First-principles data

[r2SCAN+rVV10] ClF3 adsorbed on Cl-terminated Ge(100)-(2×1) with one Cl per dimer atom, undissociated, 0.78 molecules/nm² (remark: at best metastable, as a reacted form is lower in r2SCAN+rVV10): net atoms-in-molecules (Bader) charge on the adsorbate = -0.17 e, ΔE_vac on adsorption = -0.03 eV
[r2SCAN+rVV10] CpH adsorbed on bare RuAl(110), undissociated, 1.00 molecules/nm²: net atoms-in-molecules (Bader) charge on the adsorbate = -0.58 e, Δφ upon adsorption = -0.66 eV
[rev-vdW-DF2] Ti(CH3CH(CH3)O)3(CH3C(CH3)O) adsorbed on N/Ti-terminated TiN(100): net QTAIM charge on the adsorbate = -1.02 e, work function change upon adsorption at one adsorbate per 1.34 nm² = -0.06 eV, ω_max of the adsorbate (harmonic) = 3075 cm⁻¹
[rev-vdW-DF2] CH3C(O)2CHC(CH3)O on the (110) surface of molybdenum: net QTAIM charge on the adsorbate = -2.34 e, work function change upon adsorption at one adsorbate per 1.12 nm² = -0.70 eV, ω_max of the adsorbate (harmonic) = 3037 cm⁻¹
[rev-vdW-DF2] CH3C(CH)O on the (0001) surface of cobalt: net QTAIM charge on the adsorbate = -0.88 e, work function change upon adsorption at one adsorbate per 0.85 nm² = -0.68 eV, ω_max of the adsorbate (harmonic) = 3041 cm⁻¹
[rev-vdW-DF2] AlH(N(CH3)2) adsorbate on the Al/Sc-terminated (111) surface of Al3Sc: net QTAIM charge on the adsorbate = -0.07 e, work function change upon adsorption at one adsorbate per 1.16 nm² = -0.18 eV, ω_max of the adsorbate (harmonic) = 2976 cm⁻¹
[rev-vdW-DF2] CH3CCH2 adsorbed on Co/Si-terminated CoSi(100): net QTAIM charge on the adsorbate = -0.80 e, work function change upon adsorption at one adsorbate per 1.17 nm² = -0.24 eV, ω_max of the adsorbate (harmonic) = 3072 cm⁻¹
[rev-vdW-DF2] CH3C(O)2CHC(CH)O on the (10-15) surface of ruthenium: net QTAIM charge on the adsorbate = -1.77 e, work function change upon adsorption at one adsorbate per 1.35 nm² = -0.07 eV, ω_max of the adsorbate (harmonic) = 3039 cm⁻¹
[rev-vdW-DF2] Al(CH3CH(CH2)CH3)Cp adsorbed on Al-terminated γ-TiAl(110): net QTAIM charge on the adsorbate = -0.46 e, work function change upon adsorption at one adsorbate per 1.83 nm² = -0.19 eV, ω_max of the adsorbate (harmonic) = 3139 cm⁻¹
[rev-vdW-DF2] CH3CH(CH3)NCHC adsorbed on Si-terminated NiSi2(111): net QTAIM charge on the adsorbate = -1.67 e, work function change upon adsorption at one adsorbate per 1.15 nm² = -0.89 eV, ω_max of the adsorbate (harmonic) = 3021 cm⁻¹
[r2SCAN+rVV10] NH3 adsorbed on bare Cu(111), coverage 1.14 per nm², intact: net atoms-in-molecules (Bader) charge on the adsorbate = 0.10 e, Δφ upon adsorption = -1.03 eV
[r2SCAN+rVV10] NbCl5 adsorbed on Cl-terminated Si(100)-(2×1) with one Cl per dimer atom, undissociated, 0.85 molecules/nm²: net atoms-in-molecules (Bader) charge on the adsorbate = -0.01 e, ΔE_vac on adsorption = -0.04 eV